When Sn<sub>2</sub>Pd<sub>3</sub>Mg<sub>2</sub> (11-20) (R3m, no. 160) (6.7 Å thin film) is calculated with optPBE-vdW (remark: doubtful: it includes the strain energy of another functional's geometry), the surface energy per unit area is 0.96 J/m^2.
When AlCu<sub>2</sub> (001) (Cmcm, no. 63) (10.6 Å thin film) is calculated with WC (remark: doubtful: it includes the strain energy of another functional's geometry), the surface energy per unit area is 1.54 J/m^2.
We ran HSE06 hybrid DFT on the (110) surface of Rh8Sn (I4/mmm) (11.5 Å film) (remark: doubtful: it includes the strain energy of another functional's geometry) and found that its surface energy per unit area is 2.39 J/m^2.
We ran r2SCAN+rVV10 on CrV<sub>2</sub>Ti (110) (P4/mmm, no. 123) (6.2 Å thin film) and found that its surface energy per unit area is 2.70 J/m^2.
When HgSnS<sub>2</sub> (100) (P-1, no. 2) (11.2 Å thin film) is calculated with DFT (PBEsol), the surface energy per unit area is 0.28 J/m^2.
When AlGa<sub>2</sub>Mg<sub>3</sub> (010) (Ibam, no. 72) (7.1 Å thin film) is calculated with r2SCAN+SOC (remark: doubtful: it includes the strain energy of another functional's geometry), the surface energy per unit area is 0.72 J/m^2.
We ran r2SCAN meta-GGA on Sc<sub>5</sub>NO<sub>5</sub> (100) (C2/m, no. 12) (9.4 Å thin film) and found that its surface energy per unit area is 2.65 J/m^2.
When InAg<sub>4</sub>Au (11-20) (P3m1, no. 156) (8.9 Å thin film) is calculated with DFT-LDA (remark: doubtful: it includes the strain energy of another functional's geometry), the surface energy per unit area is 1.17 J/m^2.
We ran PET-OMat-S (machine-learned potential) on the (110) surface of TaRhCoZn (F-43m) (4.2 Å film) and found that its surface energy per unit area is 1.84 J/m^2.
When Ni<sub>2</sub>Pt (001) (I4<sub>1</sub>/amd, no. 141) (5.5 Å thin film) is calculated with MEAM (force field), the surface energy per unit area is 2.15 J/m^2.
We ran r2SCAN+SOC on the (110) surface of Hf2VC3 (I4/mmm) (4.5 Å film) (remark: doubtful: it includes the strain energy of another functional's geometry) and found that its surface energy per unit area is 1.64 J/m^2.
When the (001) surface of LaCrS3 (Pnma) (13.0 Å film) is calculated with SevenNet-l3i5 (machine-learned potential), the surface energy per unit area is 0.70 J/m^2.
When TiZrN<sub>2</sub> (001) (I4<sub>1</sub>/amd, no. 141) (8.8 Å thin film) is calculated with HSE06 hybrid DFT (remark: doubtful: it includes the strain energy of another functional's geometry), the surface energy per unit area is 1.49 J/m^2.
When Cu<sub>2</sub>USr<sub>2</sub>S<sub>5</sub> (010) (C2/m, no. 12) (3.9 Å thin film) is calculated with MACE-MPA-0 (machine-learned potential), the surface energy per unit area is 0.53 J/m^2.
We ran r2SCAN meta-GGA on CsCl-type AlY (110) (7.6 Å thin film) and found that its surface energy per unit area is 1.22 J/m^2.
When the (100) surface of WRuNi2 (I-4m2) (3.7 Å film) is calculated with DFT (PBEsol), the surface energy per unit area is 3.12 J/m^2.
We ran DFT (PBEsol) on ZnCaP (001) (C2/m, no. 12) (12.5 Å thin film) and found that its surface energy per unit area is 0.54 J/m^2.
We ran r2SCAN meta-GGA on Sn<sub>3</sub>Ge<sub>4</sub>C (11-20) (P3m1, no. 156) (10.1 Å thin film) and found that its surface energy per unit area is 0.61 J/m^2.
We ran HISS on Ga<sub>5</sub>PAs<sub>3</sub>Sb (11-20) (R3m, no. 160) (8.1 Å thin film) (remark: doubtful: it includes the strain energy of another functional's geometry) and found that its surface energy per unit area is 0.68 J/m^2.
We ran DFT (PBEsol) on Sn<sub>2</sub>Cd<sub>2</sub>MgSe<sub>5</sub> (11-20) (R3m, no. 160) (6.1 Å thin film) and found that its surface energy per unit area is 0.58 J/m^2.
We ran PET-OMat-S (machine-learned potential) on MnK<sub>2</sub>H<sub>6</sub> (110) (Fm-3m, no. 225) (5.7 Å thin film) and found that its surface energy per unit area is 0.15 J/m^2.
When the (001) surface of NbNi3 (Pmmn) (13.5 Å film) is calculated with DFT-LDA (remark: doubtful: it includes the strain energy of another functional's geometry), the surface energy per unit area is 2.85 J/m^2.
When the (10-10) surface of ScAu2Zn2Ga (P-3m1) (11.6 Å film) is calculated with r2SCAN+SOC (remark: doubtful: it includes the strain energy of another functional's geometry), the surface energy per unit area is 1.15 J/m^2.
When Cu<sub>6</sub>NiPt (010) (C2/m, no. 12) (3.6 Å thin film) is calculated with HSE06 hybrid DFT (remark: doubtful: it includes the strain energy of another functional's geometry), the surface energy per unit area is 1.58 J/m^2.